First-principles data

N1 P1 Y10 (P2/m, #10) by HISS => density of states within about 0.4 eV of the Fermi level 0.986 states/eV per atom
Nb2 Pd1 (C2/m, #12) by WC => density of states within about 0.4 eV of the Fermi level 0.781 states/eV per atom